Calculated properties

Within HISS, a zinc-for-indium substitution in a sheet of GeInS3 (substituted fraction x = 1/8) is found to have a total spin moment per cell of 1 μB and a largest single-site spin moment (m_max) of 0.070 μB.

Within TASK, a neutral vacancy on the scandium sublattice in Mg2O6ScTa (R3, no. 146) (40-atom simulation cell) is found to have a total spin moment per cell of 3 μB and a largest single-site spin moment (m_max) of 0.686 μB.

Cd25Fe2S27 (I4mm, no. 107) (intermediate pair) was studied in GGA-PBEsol (remark: doubtful: the moment doesn't fit the electron count, so bands are partly filled on this k-mesh), where its total spin moment per cell equals 8.75 μB and its largest single-site spin moment (m_max) equals 3.440 μB.

A neutral vacancy on the germanium sublattice (next to 3 Te) in Bi2Ge2STe4 (R3m, no. 160) (36-atom simulation cell) was studied in DFT-LDA (remark: doubtful), where its total spin moment per cell equals 0.002 μB.

A nitrogen-for-oxygen substitution (next to 1 Co and 1 Mn) in CoLaMnO7Sr2 (I4mm, no. 107) (substituted fraction x = 1/28) was studied in r²SCAN (remark: doubtful), where its total spin moment per cell equals 21 μB.

A phosphorus-for-carbon substitution (next to 1 H) in ZnC4H2O4 (C2/c, no. 15) (12.5% P doping) was studied in r²SCAN, where its total spin moment per cell equals 1 μB and its largest single-site spin moment (m_max) equals 0.336 μB.

An antimony-for-magnesium substitution in Cs3H5Mg (I4/mcm, no. 140) (substituted fraction x = 1/4) was studied in GGA-PBEsol, where its total spin moment per cell equals 1.001 μB and its largest single-site spin moment (m_max) equals 0.155 μB.

Within GGA-PBEsol, a neutral vacancy on the rhodium sublattice in a sheet of BrPoRh (36-atom simulation cell) is found to have a total spin moment per cell of 1 μB and a largest single-site spin moment (m_max) of 0.291 μB.